Computed values

With r2SCAN+rVV10, we obtain for the band of the Si-H stretch of SiH bonded to three Si (one mode per cell) at the reacting site after the step AsH3(g) → AsH2* + H* (at the two atoms of one dimer (bare Si and bare Si)) on Si(001)-2×1 surface without adsorbates (lateral cell size 2.4 nm²) (remark: the product may have lower forms) a harmonic wavenumber of 2164 cm-1, an anharmonic wavenumber (Morse estimate) of 2083 cm-1 and a harmonic wavenumber with D in place of H of 1557 cm-1.
With r2SCAN+rVV10, we obtain for the band of the torsion of OH bonded to Si (one mode per cell) at the reacting site before the step O-HfCl3* + NH3 → O-HfCl2(NH2)* + HCl (earlier: HfCl4 binds at O-H and loses Cl as HCl) on α-cristobalite SiO2(101) surface with 4.9 single silanol groups per nm² (lateral cell size 1.6 nm²) (remark: such values missed their lab check in r2SCAN+rVV10) a harmonic wavenumber of 509 cm-1 and a harmonic wavenumber with D in place of H of 369 cm-1.